Computed values

Li2 Mn1 Se4 Sn1 [Pc] by r2SCAN meta-GGA -> magnetic moment 0.0 μB per atom
Pt2 Sm5 Te2 [Cmcm] by r2SCAN meta-GGA (remark: 4f moments left out) -> magnetic moment 0.0 μB per atom